Compound; Space group; Case; measured; Method; ΔEf [eV per atom]
Ca1 Ru1 Sb2 Te6; Pm, no. 6; -; -; r2SCAN; -0.50
Mg1 O6 Si1 Y2; Cmc2₁, no. 36; -; -; r²SCAN+U; -3.48
Fe1 Ge1 Pd1 S4 Sn1; P2₁/c, no. 14; without spin polarization; -; r²SCAN+rVV10; -0.43
Au3 C3 La1; R3̄m, no. 166; -; -; r2SCAN; -0.20
Pd7 Te2 V2; Amm2, no. 38; -; -; PBEsol; -0.28
Ce1 Co1 Fe3 Ge1; P3m1, no. 156; -; -; r²SCAN+rVV10; -0.09
Fe1 Mn1 N2; I4̄2d, no. 122; -; -; r2SCAN; -0.33
Ru10 Si3 Ti7; R3̄m, no. 166; without spin polarization; -; r2SCAN; -0.90
BaLa2O4; P2/m; -; -; r2SCAN; -3.25
Be2 Ge1 N2 O1; C2, no. 5; -; -; r2SCAN; -1.43
Ba1 N3 Nb1 Sn1; I4mm, no. 107; -; -; r2SCAN; -0.80
Br2 Ca1 Cl4 Gd2 Na1 O5 Y3; Cm, no. 8; -; -; HSE06; -2.85
Cu1 Mg1 Mo2 N3; P3m1, no. 156; -; -; r2SCAN; -0.70
L21 Co₂TaAl; -; -; -; PBEsol; -0.48
Mo1 N5 Nb1 Ti2 Zr1; R3m, no. 160; -; -; r2SCAN; -1.40
Ca4 P2 Te1; I4̄2d, no. 122; -; -; r²SCAN+rVV10; -1.51
CaSiF6; R-3; -; CaSiF6 (tetragonal): formation enthalpy -2824 kJ/mol (298.15 K); r2SCAN; -3.77
Co16 Si8 Ti7 W1; Fm3̄m, no. 225; -; -; r2SCAN; -0.62
Bi2 Hg3 P4; P4/mmm, no. 123; -; -; r²SCAN+rVV10; 0.21
AlSi3N5; Pm; -; -; r2SCAN; -1.29
Y3N; P6322; -; -; r2SCAN; -0.87
Bi1 Rh3 S6; C2/m, no. 12; -; -; r²SCAN+rVV10; -0.48
TaN2; C2/m; -; -; r2SCAN; -1.08
GaMoTe2; C2/m; -; -; r²SCAN+rVV10; -0.28
Ta2Se5; P21/m; -; -; r²SCAN+rVV10; -0.80
B14 Se5; Cmcm, no. 63; -; -; r²SCAN+rVV10; -0.18
F1 O4 Sr2 V1; P2₁/c, no. 14; -; -; r2SCAN; -3.29
S5 Zr2; C2/m, no. 12; -; -; r²SCAN+rVV10; -1.57
Co1 Ir2 Ni1 O6; R3, no. 146; -; -; r²SCAN+U; -1.00
Co1 Hg2 Mg1 Te4; I4̄2m, no. 121; -; -; r2SCAN; -0.35
Cr1 Ga1 Mo1 Te4; P3m1, no. 156; -; -; r²SCAN+rVV10; -0.32
Mo1 O5 Sr2; Pna2₁, no. 33; -; -; r2SCAN; -2.83